DFT results

We ran MACE-MPA-0 (machine-learned potential) on NbPt (space group P4/mmm) and found that its bulk modulus B0 is 243 GPa.
We ran r2SCAN+rVV10 on monoclinic CoCu2SiSe2Te2 (space group C2, #5) (remark: not the ground state) and found that its cell volume per atom is 23 Å³/atom.
When NbRe4 (space group I4/mmm) is calculated with PBEsol, the bulk modulus B0 is 338 GPa.
We ran r2SCAN+D3(BJ)-ATM on KRbTl2O2 (space group Cm) and found that its electron effective mass m* is 0.41 mₑ.
We ran BEEF-vdW on Pb2CdSe2Te (space group P3m1) and found that its heat of formation is -0.5 eV per atom.
When AlBN2 (space group P-4m2) (+1.5% biaxial strain in the (110) plane) is calculated with PET-MAD-S 1.6 (machine-learned potential), the lowest optical phonon frequency at Γ (imaginary shown as negative) is 430.6 1/cm, the mean phonon thermal conductivity κph at a temperature of 300 K is 85.87 W/mK, the κph(300 K) perpendicular to the c axis is 94.10 W/mK, the c-axis κ_lat at 300 K is 69.42 W/mK and the average lattice thermal conductivity of the isotopically pure crystal at 300 K is 87.85 W/mK.
We ran SCAN on cubic PtRh3 (space group Pm-3m, #221) and found that its DOS near EF (about ±0.2 eV) is 1.382 states/eV per atom, its mean magnitude of the group velocity on the Fermi surface is 4.643 10⁵ m/s and its structural energy difference relative to the I4/mmm form is 6.30 meV atom⁻¹.
We ran OFR2 on orthorhombic CoCu2SiSe4 (space group Fmm2, #42) and found that its magnetization M is 0.0 μ_B/atom.
We ran r2SCAN on hexagonal CoTiGe (space group P-62m, #189) (under uniaxial strain of -1.2% in the [11-20] direction) and found that its c-axis length is 3.712 angstrom, its ρ is 7.378 g/cm^3, its average nearest-neighbor distance is 2.444 angstrom, its minimum first-shell coordination distance d_min of Co is 2.363 angstrom, its d_max from Co to its first coordination shell is 2.971 angstrom and its mean transverse normal strain is 0.364 %. In the lab, unstrained CoTiGe (Fe2P type, hexagonal, P-62m) shows a = 6.222, c = 3.727 Å (X-ray diffraction).
We ran PBEsol on hexagonal Mg3BAsO3 (space group P6_3/mmc, #194) and found that its heat of formation is -1.9 eV per atom.
We ran LAK on ScZrPSe (space group R3m) and found that its cell volume per atom is 20 Å³/atom.
When tetragonal Nb3B2 (space group P4/mbm, #127) is calculated with HSE06 (remark: doubtful: it includes the strain energy of another functional's geometry), the heat of formation is -0.8 eV per atom.
When Mg2Pb2SnS5 (space group R3m) is calculated with r2SCAN, the unit cell dimension a is 3.966 angstrom, the c-axis length is 49.85 angstrom, the ρ is 5.445 g/cm^3, the average nearest-neighbor distance is 2.772 angstrom, the minimum first-shell coordination distance d_min of Pb is 2.939 angstrom and the d_max from Pb to its first coordination shell is 2.972 angstrom.
We ran PET-MAD-S 1.6 (machine-learned potential) on cubic PbRhHfLi (space group F-43m, #216) and found that its cell volume per atom is 17 Å³/atom.
We ran HSE06 on BaCa2Ta2O8 (space group R3m) and found that its electron effective mass m* is 0.45 mₑ.
We ran rMS-RPBEl on tetragonal MgIn2 (space group I4/mcm, #140) (remark: doubtful: it includes the strain energy of another functional's geometry) and found that its heat of formation is 0.0 eV per atom.
We ran r2SCAN on BaGa2O4 (space group Fd-3m) and found that its hole conductivity effective mass (directional harmonic mean) is 1.852 mₑ and its ω_max(Γ) of the simulation cell is 709.2 1/cm.
We ran revPBE0 on tetragonal Ga4BAs5 (space group I-4m2, #119) and found that its calculated band-gap energy is 1.9 eV.
When cubic PdAuCa2 (space group Fm-3m, #225) is calculated with PBEsol, the DOS near EF (about ±0.2 eV) is 0.467 states/eV per atom.
When rhombohedral AlInMgO4 (space group R3m, #160) (under uniaxial strain of +2% in the [0001] direction) is calculated with r2SCAN, the cell volume per atom is 11 Å³/atom.
When trigonal Al3InSbAs3 (space group P3m1, #156) (+3% biaxial strain parallel to (10-10)) is calculated with N12, the cell volume per atom is 26 Å³/atom.
We ran PBEsol on Co2AlSi2 (space group P-3m1) (+1.5% biaxial strain in the (10-10) plane) and found that its cell volume per atom is 12 Å³/atom.
We ran vdW-DF-cx on Mg2SeTe (space group I-42d) (+2.4% biaxial strain in the (001) plane) and found that its E_strained − E_unstrained is 3.620 meV atom⁻¹ and its average in-plane stress (tensile positive) is 0.761 GPa.
We ran PBEsol on cubic IrRuTaMg (space group F-43m, #216) and found that its cell volume per atom is 15 Å³/atom.